Calculated properties

compound  system  theory  remark  energy required to break the bond at T = 0 K [eV]
gas-phase dissociation AlCl3(NCMe) → AlCl2(NCMe) + Cl  NCMe: acetonitrile  B2GP-PLYP-D3(BJ)//ωB97X-D3(BJ)  not checked against measurements  5.29
gas-phase dissociation GaCl(OMe) → GaCl + OCH3  -  CCSD(T)//ωB97X-D3(BJ)  not checked against measurements  1.51
the gas-phase dissociation InHEt2 → InEt2 + H  -  ωB97M-V//ωB97X-D3(BJ)  not checked against measurements  3.02
the gas-phase dissociation HO2 → O2 + H  parent molecule: hydroperoxyl radical  PBE0-D3(BJ)//ωB97X-D3(BJ)  not checked against measurements  1.92